At the TASK level, La2TiIr4Ge3 (P-4m2) (remark: doubtful: the average over energy may be far from the value at the Fermi level itself, and can even change the other way) shows a D(E) averaged from about 0.4 eV below to about 0.4 eV above EF of 0.576 states/eV per atom.